First-principles data

Task: estimate the rev-vdW-DF2 result for CdMgO4Pb2 in Pmm2.
Answer: electron effective mass 0.77 m_e

Task: estimate the r2SCAN+rVV10 result for CoGa3Ti4 in P4/mmm.
Answer: formation energy -0.46 eV/atom